Crystal, Case, Functional, Remark, NQCC C_Q for ¹⁷O [MHz]
amorphous indium gallium zinc oxide with an atomic ratio of In:Ga:Zn = 2:1:1, "O atom (bonded to 2 In and 1 Ga; 2.39 Å from the defect) at interstitial H (charge +1; as a hydroxyl; nearest metals In at 2.6 Å, In at 2.7 Å, In at 2.7 Å, Zn at 2.8 Å and Ga at 3.2 Å)", HSE06 on r2SCAN geometries, such values missed their lab check; a learned potential made the glass, 4.57